Calculated properties

Q: What does r2SCAN, harmonic give for barium zirconium borate (space group R-3)?
A: The lowest optical phonon at Γ (negative if imaginary) by r2SCAN is 75 cm⁻¹, the highest phonon at Γ without the LO shift by r2SCAN is 1254 cm⁻¹, the lowest phonon among the waves that double the cell (negative if imaginary) by r2SCAN is 23 cm⁻¹, the most imaginary phonon (negative, or 0 if there is none) by r2SCAN is 0 cm⁻¹, the top of the phonon spectrum by r2SCAN is 1403 cm⁻¹ and the mean phonon frequency by r2SCAN is 496 cm⁻¹.

Q: What does r2SCANh give for LiAgBeAl2S5 (space group P21)?
A: The energy of formation is -1.19 eV per atom.

Q: What does DFT-r2SCAN give for BiMnSiO5 (space group C2/c)?
A: The volume is 11.9 Å³ per atom.

Q: What does DFT-r2SCAN give for Zn4O2NF (space group Pc)?
A: The theoretical band gap is 1.11 eV.

Q: What does DFT-r2SCAN give for GaHf2O4 (space group P1)?
A: The volume is 12.7 Å³ per atom.

Q: What does r2SCAN+DMFT at 600 K with a fixed double counting, paramagnetic give for NbMn4P5 (space group P-6m2) (double counting: fixed, bands: r2scan, kelvin: 600)?
A: The paramagnet's gap by DMFT is 0.0 eV and the largest instantaneous local moment along one axis by DMFT is 2.76 μB.

Task: estimate the r2SCAN+U result for Fe2Si2O7 (space group C2/m).
Answer: net moment 0.00 μB per atom

Task: estimate the DFT-r2SCAN result for the dicobalt silicate(101) surface (space group I-42d).
Answer: surface energy 1.13 J/m²